| Crystal | Space group | System | Method | Remark | Result |
|---|---|---|---|---|---|
| monoclinic arsenic selenide | #14 | substitutional Al impurity at the As site (Al$_{As}$), 4e position, CN = 3 (Se), average neighbour distance 2.42 Å | DD-RSH-CAM | a charge may not be stable; a lower state may be missing | (2-/0) level's depth below the conduction band minimum 0.21 eV |
| 1L In$_{2}$SeTe$_{2}$ (α-In$_{2}$Se$_{3}$ prototype, bottom→top Te-In-Se-In-Te) | - | relaxed from a polar start, tetrahedral metal below and octahedral metal above | DFT (PBEsol) | not checked against measurements | VBM relative to the vacuum level above -5.604 eV; CBM vs. vacuum (top surface) -4.713 eV |